Calculated properties

formula	symmetry	functional	result
MgSc₂Ge₂	No. 127	r2SCAN	density 4.47 g/cc; E_compound − E_competing phases -15 meV per atom; atomisation energy per atom 4.27 eV atom⁻¹; density of states at the Fermi level 0.28 per eV per atom
NbLuRa₂O₆	No. 225	r2SCAN	density 8.92 g/cc; E_compound − E_competing phases -83 meV per atom; atomisation energy per atom 6.41 eV atom⁻¹
PtK₂C₂	No. 164	r2SCAN	density 4.16 g/cc; E_compound − E_competing phases -56 meV per atom; atomisation energy per atom 4.70 eV atom⁻¹
TcMnBa₂O₆	No. 225	r2SCAN+U	density 6.40 g/cc; density of states at the Fermi level 0.368 per eV per atom